DFT results

AlTlFeH6 in #12 / r2SCAN+rVV10 / E_form: 0.02 eV atom⁻¹
K3InP2 in Ibam / r2SCAN+rVV10 / shear modulus μ: 11 GPa / Young's modulus: 29 GPa
Sc5Cu9Se12 in #8, temperature: 300, bands: hse06, carriers: electrons, doping: 19 / phonons at Γ and the response to a field (r2SCAN+rVV10) / ε_static as supplied to AMSET: 20.9 / effective POP energy: 30 meV
GaPON2 in #8 / DFT (r2SCAN) / total magnetic moment per atom: 0.00 μB per atom
hexagonal rhodium monoboride, (11-23)-oriented surface / DFT (r2SCAN) / γ_surf: 2.15 J m⁻²
antifluorite Rh2As / DFT (r2SCAN) / total magnetic moment per atom: 0.00 μB per atom
Cu3VSeS3 in Pmn21 / r2SCAN+rVV10 / calculated E_gap: 0.39 eV
Fe2NiH in P-3m1 / DFT (r2SCAN) / calculated E_gap: 0.00 eV
TaAuCu2Te4 in #111 / r2SCANh / calculated direct band gap: 2.16 eV / ρ: 7.54 g/cc / E_compound − E_competing phases: -6 meV per atom
gallium monoarsenide in #136 / r2SCAN+rVV10 / calculated E_gap: 0.98 eV; vs experimental value: GaAs (phase not stated): band gap = 1.42 eV (298 K, direct, intrinsic)
HgSe7 in P3121 / r2SCAN+rVV10 / atomic volume: 26.6 Å³ per atom
Cs8O in #87, (231)-oriented surface / DFT (r2SCAN) / γ_surf: 0.03 J m⁻²
NbEuNaKO5 in #129 / DFT (r2SCAN) / ρ: 4.86 g/cc / E_compound − E_competing phases: -18 meV per atom / cohesive energy: 5.51 eV atom⁻¹
BeB2O4 in #7 / hybrid DFT (HSE06) / calculated direct band gap: 10.48 eV
W6MgO12 in #148 / r2SCANh / atomic volume: 11.9 Å³ per atom
BiTmO3 in #148 / DFT (r2SCAN) / K_0: 93 GPa
AgZnIn4 in I422, (110) surface / DFT (r2SCAN) / γ_surf: 0.48 J m⁻²
SbB3N3 in P3 / r2SCAN+rVV10 / ρ: 3.34 g/cc / E_compound − E_competing phases: 32 meV per atom / cohesive energy: 6.33 eV atom⁻¹
TiKSiO4F in #33 / DFT (r2SCAN) / atomic volume: 13.9 Å³ per atom
In6Cu3TlSiTe13 in #1 / r2SCAN+rVV10 / total magnetic moment per atom: 0.00 μB per atom
GaNaTe2 in #36 / DD-r2SCANH with spin-orbit coupling / calculated E_gap: 1.57 eV
Sc4CaB4ON2 in #164 / DFT (r2SCAN) / E_compound − E_competing phases: 124 meV per atom / cohesive energy: 6.20 eV atom⁻¹ / DOS at E_F: 0.22 per eV per atom
Al3Tl2K2Si3O12Cl in #195, temperature: 300 / Boltzmann equation in the hybrid HSE06 / orientationally averaged κ_ph at T = 300 K from the BTE with HSE06 force constants: 1.44 W/(m K) / LTC in the most thermally resistive direction at 300 K from the phonon Boltzmann equation at the HSE06 level: 1.44 W/(m K) / ratio of largest to smallest principal lattice thermal conductivity at 300 K from the phonon Boltzmann equation at the HSE06 level: 1.00 / mean phonon Γ/ω (HSE06, 300 K): 2.8 % / proportion of κ_lat carried by interband phonon tunnelling at 300 K in HSE06: 40 %
Cu7Ni2Te12 in P-31m / DFT (r2SCAN) / electrical resistivity of a square nanowire 8 nm wide at 300 K (r2SCAN): 86.6 uOhm cm
zinc-blende InSb in F-43m / r2SCAN's bands fitted to HSE06's (with spin-orbit coupling) / E_g used (HSE06+SOC, < 0 for band overlap): 0.12 eV
ordered In0.5Ga0.5Te in #186 / HSEsol / total magnetic moment per atom: 0.00 μB per atom
CdLiBS3 in #9 / r2SCAN+rVV10 / atomic volume: 18.5 Å³ per atom
BN in P63/mmc, temperature: 300, bands: hse06, carriers: holes, doping: 19 / AMSET (r2SCAN's bands fitted to HSE06's, with spin-orbit coupling) / AMSET hole drift mobility at T = 300 K: 187 cm² V⁻¹ s⁻¹ / second-best-axis μ_p at 300 K computed with AMSET: 261 cm² V⁻¹ s⁻¹ / intrinsic hole–polar-phonon scattering rate at 300 K: 1.4 per ps / AMSET-calculated mobility at 300 K for a hole concentration of 10¹⁹ cm⁻³: 23 cm² V⁻¹ s⁻¹ / Seebeck coefficient calculated with AMSET at 300 K and a hole concentration of 10¹⁹ cm⁻³: 547 uV/K / AMSET-calculated p-type power factor maximized over carrier concentration at 300 K: 67.1 μW/(cm K²); vs experimental value: hole mobility = 20 cm²/(V s) (hexagonal (h-BN))
Ag2Mg2FeAs3O12 in #15, temperature: 300, mass of: As, mass: 31.0 / Boltzmann equation in r2SCAN+U, with As's mass set to 31 (remark: without scattering by spins) / κ_lat,b(300 K) from r²SCAN+U BTE calculations with the mass of one atomic species changed: 1.26 W/(m K) / c-axis lattice thermal conductivity at 300 K from the Boltzmann transport equation in r2SCAN+U with the atomic mass of one element modified: 2.17 W/(m K)
Sn3TiO8 in #65 / DFT (r2SCAN) / high-frequency dielectric constant ε_∞: 4.66 / minimum optical phonon frequency at q = 0: 126 cm^-1 / highest zone-centre phonon wavenumber with the longitudinal-optical (LO) correction: 772 cm^-1
CdInPS in P3m1, temperature: 300 / Boltzmann equation in PET-MAD, on a structure that the potential relaxed and DFT didn't / MLIP-BTE ⟨κ_lat⟩ at 300 K: 14.18 W/(m K) / lattice thermal conductivity along the most conductive direction at 300 K from the Boltzmann transport equation with a machine-learned potential: 15.80 W/(m K) / Boltzmann-transport lattice thermal conductivity κ_l along the poorest-conducting direction at 300 K from a machine-learned force field: 10.95 W/(m K) / max-to-min anisotropy ratio of the phonon thermal conductivity at 300 K from BTE calculations with a machine-learned force field: 1.44 / average isotopically pure lattice thermal conductivity at 300 K (BTE, machine-learning potential): 14.67 W/(m K) / mean relative phonon linewidth at 300 K (BTE, machine-learning potential): 0.73 %
VSi2 in Fddd / DFT (r2SCAN) / ρ: 4.74 g/cc / E_compound − E_competing phases: 25 meV per atom / cohesive energy: 5.11 eV atom⁻¹ / DOS at E_F: 0.43 per eV per atom; vs experimental value: VSi2 (CrSi2 type, P6222): density = 4.71 g/cm³ (X-ray)